DFT results

1. hexagonal Y2Mg6Ca in P6/mmm, hexagonal: PBEsol mean density of states in a window of roughly ±0.2 eV centred on E_F 0.841 states/eV per atom, G_Hill 20.57 GPa, E_VRH 51.72 GPa, c11 82.99 GPa, c12 20.31 GPa, c13 16.50 GPa
2. (110) tetragonal PdCoLaP2 surface in P4/nmm, tetragonal, thickness t = 6.2 Å: r2SCAN+rVV10 mean density of states in a window of roughly ±0.2 eV centred on E_F 0.642 states/eV per atom
3. (110) tetragonal Pt4V surface in I4/m, tetragonal, thickness t = 8.7 Å: PBEsol mean density of states in a window of roughly ±0.2 eV centred on E_F 1.161 states/eV per atom
4. MgLaIrSi2 in I-4m2, (100) surface, 6.2 Å film: HSE03 mean density of states in a window of roughly ±0.2 eV centred on E_F 0.445 states/eV per atom
5. PbYbLi, (11-20) slab, t ≈ 10 Å, outermost Li atoms replaced with Au: BEEF-vdW (remark: doubtful) mean density of states in a window of roughly ±0.2 eV centred on E_F 0.555 states/eV per atom
6. Ba2AgSi in R3m: LDA (VWN) mean density of states in a window of roughly ±0.2 eV centred on E_F 0.669 states/eV per atom, mean magnitude of the group velocity on the Fermi surface 2.544 10⁵ m/s
7. (100) monoclinic In3Ag8 surface in C2/m, monoclinic, thickness t = 13.5 Å: r2SCAN+D3(BJ)-ATM+SOC mean density of states in a window of roughly ±0.2 eV centred on E_F 0.322 states/eV per atom
8. (100) tetragonal GaRhZr4 surface in I422, tetragonal, thickness t = 6.6 Å: r2SCAN mean density of states in a window of roughly ±0.2 eV centred on E_F 0.817 states/eV per atom